According to HSE06//r2SCAN+rVV10, the removal of one surface atom as GeF2(g) on Ge(100)(2×1)-H (one H atop each dimer atom) with 6.3 F per nm² substituted for H (1.28 nm² cell) (remark: not checked against measurements; an upper bound) has a removal energy (at the easiest site found, with any ligands taken from the surface) of 2.62 eV.